With DFT (LDA), we obtain for ordered Ge₀.₂Si₀.₈ (R3m) (+1% strain applied along the [0001] axis) a mean electron effective mass of 0.27 electron masses.
Calculations on Al₃In₂N₃Sb₂ (Cm) with PET-OMAD-S (machine-learned potential) yield a bulk modulus of 90 GPa.
With DFT-PBEsol, we obtain for sodium niobate (NaNbO₃) (R3m) (strained +6.75% in shear between [11̄00] and [112̄0]) (remark: doubtful: the cells may differ in a second way, such as a distortion that only some of them made, so their differences needn't come from the stated change) a mean electron effective mass of 0.48 electron masses.
With DFT-PBE, we obtain for Er₄Co₂InGe₄ (C2/m) a lattice constant a of 15.34 Å, a lattice constant b of 4.208 Å, a lattice constant c of 6.987 Å and a β of the conventional cell of 108.0 °.